First-principles data

| compound | symmetry | case | method | remark | result | measured |
|---|---|---|---|---|---|---|
| barium magnesium aluminum arsenide (Ba₂MgAl₂As₄) | No. 12 | (100) surface, As-terminated, with Al beneath | r²SCAN+rVV10 | - | calculated surface band gap 0.59 eV | - |
| wurtzite zinc(II) oxide | No. 186 | point defect Li_Zn | r²SCAN with HSE06 band edges | further charges may be stable | number of unpaired electrons per defect of charge 0 1; number of unpaired electrons per defect of charge -1 0.00 | - |
| Mn₆Ge₂B | No. 189 | dilute solid solution of gallium | r²SCAN | it replaces Ge; with a chemical potential of -0.48 eV for the replaced atom | ΔH_sol (elemental solute reference) -0.26 eV | - |
| CuZn(OH)₃Cl | No. 11 | (101̄) surface, Zn-terminated, with Cl beneath | r²SCAN+rVV10 | - | μ_loc (topmost Cu atoms) 0.68 μB | - |
| γ-gallium(II) selenide | - | point defect F_Se, Wyck. 3a, frac. coords. 0 0 0.29 | DD-RSH-CAM | - | transition level ε(+1/0) measured from the VBM 0.99 eV; transition level ε(+1/0) measured down from the CBM 1.16 eV; transition level ε(0/−1) measured from the VBM 1.15 eV; transition level ε(0/−1) measured down from the CBM 1.00 eV | - |
| HgGa₄P₄Se | No. 160 | (112̄0) surface, HgGa₄P₄Se-terminated, with HgGa₄P₄Se beneath | r²SCAN | - | calculated surface band gap 1.09 eV | - |
| Ca-Hf-Rh compound CaHf₂Rh₃ | No. 123 | (100) surface, terminated by half a layer of Rh, with CaHf₂ beneath | r²SCAN | - | outward relaxation of surface Rh atoms relative to the slab center -0.34 Å | - |
| barium gallium aluminum selenide (BaGaAlSe₄) | No. 125 | (110) surface, terminated by half a layer of Ba, with Se beneath | r²SCAN+rVV10 | - | mean in-plane tensile surface stress -0.1 N/m | - |
| wurtzite InAs | P63mc | (10-10) surface, ending in InAs over InAs, from the bulk band edges | r²SCAN+rVV10 | - | IP 5.06 eV | InAs (F-43m): ionisation energy 5.31 eV (photothreshold) |
| Ca₃C₃Cl₂ | No. 63 | (130) surface, Cl-terminated, with Ca beneath | r²SCAN | - | E_surf 0.57 J m-2 | - |
| tantalum ruthenium silicide (TaRuSi) | No. 46 | neutral point defect V_Si, Wyckoff position 4b (0.25, 0.03, 0.58), in the Si-rich limit | r²SCAN | - | defect formation energy (no ionic relaxation) 3.09 eV; total moment difference (final − initial) 0.0 μB | - |
| CrB-type strontium monosilicide | No. 63 | (001) surface, SrSi-terminated, with SrSi beneath | r²SCAN | - | mean in-plane tensile surface stress 1.3 N/m | - |